DFT results

Formula & Space group & Case & Theory & Remark & Result & measured \\
\hline
orthorhombic Cu3YSi2 & No. 65 & - & PET-MAD-S 1.6 (machine-learned potential) & - & shear modulus (Hill average) 63.97 GPa; Young's modulus (Hill average) 164.0 GPa; Poisson's ratio (Hill average) 0.282; longitudinal speed of sound in a polycrystal 5.750 km/s; transverse speed of sound in a polycrystal 3.168 km/s; elastic Debye temperature 430.3 K & - \\
cubic SnAgY2 & No. 225 & - & PET-OMat-S (machine-learned potential) & without LO-TO splitting & highest zone-center phonon 147 cm⁻¹ & - \\
orthorhombic PbSnGa2Sr3 & No. 44 & - & r²SCAN & without LO-TO splitting & highest zone-center phonon 250 cm⁻¹ & - \\
tetragonal GaAlNa2Se4 & No. 82 & - & r²SCAN & - & static dielectric constant 8.1 & - \\
KRbRuO2Cl4 & I-4m2 & - & MACE-MPA-0 (machine-learned potential) & - & volume 29.0 Å³ per atom & - \\
HgMg4SSe4 & R3m & - & PET-OMAD-S (machine-learned potential) & - & lowest optical phonon at the zone centre (negative if imaginary) 18.44 cm⁻¹ & - \\
tetragonal CoTa4Si & No. 97 & - & HSE & without LO-TO splitting & highest zone-center phonon 435 cm⁻¹ & - \\
rhombohedral perovskite CuLaO3 & - & [0001] axis strained uniaxially by -2.4% & mBEEF & - & density of states within about 0.2 eV of the Fermi level 0.259 states/eV per atom; energy relative to the unstrained cell 5.337 meV/atom; uniaxial stress, positive in tension -5.517 GPa & - \\
monoclinic MoTa5 & No. 12 & - & PET-OMat-S (machine-learned potential) & - & shear modulus (Hill average) 47.82 GPa; Young's modulus (Hill average) 132.7 GPa; Poisson's ratio (Hill average) 0.387; longitudinal speed of sound in a polycrystal 4.089 km/s; transverse speed of sound in a polycrystal 1.754 km/s; elastic Debye temperature 225.9 K & - \\
ScAuGe & F-43m & +1.6% uniaxial strain along [111], other dimensions held & HSE & - & calculated band gap 0.44 eV & - \\
tetragonal NiCoLaP2 & No. 119 & -1% (001) biaxial strain & LDA & - & density of states within about 0.2 eV of the Fermi level 1.004 states/eV per atom; spin polarisation near the Fermi level -8.43 %; largest spin moment on one atom 0.248 μB & - \\
tetragonal InSbS4 & No. 82 & - & GGA-PBEsol & - & hole mass (harmonic mean over directions) 0.532 m_e; shear modulus (Hill average) 7.73 GPa; Young's modulus (Hill average) 19.43 GPa; elastic constant C11 21.75 GPa; elastic constant C12 3.00 GPa & - \\
trigonal MoHfS3Te & No. 156 & +1.6% (0001) biaxial strain & rev-vdW-DF2 & - & lowest optical phonon at the zone centre (negative if imaginary) 34.37 cm⁻¹ & - \\
orthorhombic GaZn3Zr2 & No. 25 & - & optB88-vdW & - & density of states within about 0.2 eV of the Fermi level 0.537 states/eV per atom & - \\
monoclinic ZnCdMg2Te4 & No. 8 & [010] axis strained uniaxially by -0.75% & PET-OMat-S (machine-learned potential) & - & volume 33.6 Å³ per atom & - \\
tetragonal RuNbSi & No. 129 & - & r²SCAN & - & phonon-limited resistivity at 300 K 40.4 μΩ cm & - \\
Na4H2O2BrCl & Pm & - & SevenNet-l3i5 (machine-learned potential) & - & transverse speed of sound in a polycrystal 1.970 km/s; elastic Debye temperature 256.4 K & - \\
rhombohedral NaRbBr2 & No. 166 & - & LDA & - & static dielectric constant 5.6 & - \\
rhombohedral Na4KI5 & No. 166 & - & GGA-PBEsol & - & formation energy -1.46 eV per atom & - \\
tetragonal Au3Ta & No. 123 & - & HISS & - & calculated band gap 0.00 eV & - \\
tetragonal In2HfY & No. 123 & - & GGA-PBEsol & - & volume 23.2 Å³ per atom & - \\
tetragonal Mo3V4Ta & No. 123 & - & SCAN & - & density of states within about 0.2 eV of the Fermi level 1.028 states/eV per atom & - \\
Sn2GePb5 & Pm & +4.5% biaxial strain in the (001) plane & PET-OMat-S (machine-learned potential) & without LO-TO splitting & highest zone-center phonon 148 cm⁻¹ & - \\
cubic VHf3C4 & No. 221 & - & HSE & - & calculated band gap 0.00 eV & - \\
MgNiCuZn & F-43m & - & SCAN & - & density of states within about 0.2 eV of the Fermi level 0.408 states/eV per atom; mean Fermi velocity 7.944 10⁵ m/s & - \\
trigonal Rb6Te2SeS & No. 143 & - & HSE & - & calculated band gap 2.52 eV & - \\
monoclinic Al3PAsSb & No. 8 & external pressure of 0.5 GPa & PET-OMAD-S (machine-learned potential) & - & mean lattice thermal conductivity at 300 K 26.70 W/(m K); mean lattice thermal conductivity at 300 K with a single isotope of each element 27.05 W/(m K) & - \\
Sr3As2 & P-3m1 & - & WC & - & formation energy -1.22 eV per atom & Sr3As2 (phase not stated): formation enthalpy -147.3 kcal/mol, or -1.278 eV/atom (298 K) \\
monoclinic HgSr2O2Br2 & No. 12 & - & MACE-MPA-0 (machine-learned potential) & - & volume 24.5 Å³ per atom & - \\
tetragonal Ir2NiTa & No. 119 & - & MS-B86bl & - & volume 14.0 Å³ per atom & - \\
AlGa3P2Sb2 & C2 & -1% biaxial strain in the (100) plane & GGA-PBEsol & doubtful & static dielectric constant 15.0 & - \\
MgSnO3 & C2/m & - & SCAN & doubtful: it includes the strain energy of another functional's geometry & formation energy -2.28 eV per atom & - \\